Simulation summary

Formula & Space group & Functional & Result \\
\hline
NbNiO6Sb & P-421m, No. 113 & r²SCAN+U & calculated minimum direct band gap 2.47 eV; calculated fundamental gap including spin–orbit effects 2.48 eV \\
F2Pb2Te & I4/mmm, No. 139 & r²SCANh & calculated minimum direct band gap 1.74 eV; ρ_calc 8.52 g/cm^3; signed distance to the hull of all other phases (positive above) 75 meV per atom \\
BiGeTe3 & Cmc21, No. 36 & HSE06 & calculated minimum direct band gap 0.88 eV \\
Al2As3Ga & Imm2, No. 44 & HSE06 & calculated minimum direct band gap 2.32 eV \\